C3S8 in No. 2, P = 1 GPa by PBEsol+D3 -> hole effective mass mh* harmonically averaged over directions 1.211 m₀
Al7P6Sb in No. 8 by MS2 -> hole effective mass mh* harmonically averaged over directions 0.374 m₀
ZrPt2SSe5 in No. 8 by OFR2 -> hole effective mass mh* harmonically averaged over directions 1.075 m₀
Mo2S2SeTe, two-dimensional crystal, strained +2.4% along both in-plane axes by HSE12s (remark: doubtful) -> hole effective mass mh* harmonically averaged over directions 2.638 m₀
C2H6N4Se2 in No. 14 by r2SCAN+D3(BJ) -> hole effective mass mh* harmonically averaged over directions 1.419 m₀
Mg2Zn3STe4 in No. 160 by GGA-PBEsol -> hole effective mass mh* harmonically averaged over directions 0.273 m₀
C14H22CuN4 in P-1, at 0.5 GPa by rVV10 (remark: doubtful: the cell isn't fully relaxed) -> hole effective mass mh* harmonically averaged over directions 6.314 m₀, largest atomic spin magnetic moment 0.550 μB
MgHg2Zn2Se5 in No. 20 by SOGGA (remark: doubtful: the gap is so narrow that the bands may be inverted) -> hole effective mass mh* harmonically averaged over directions 0.114 m₀